DFT results

[MS0] tetragonal YIr₄Ga₆(001) (I4̄2m, tetragonal), 4.6 Å thin film: density of states within about 0.2 eV of the Fermi energy = 0.682 states/eV per atom